Calculated properties

Formula & Symmetry & Case & Method & Magnetic moment per atom [μB per atom] \\
\hline
Fe₂Co₂Pt & I4mm, #107 & in the Fe₂Co₂Ni lattice & rSCAN & 1.7 \\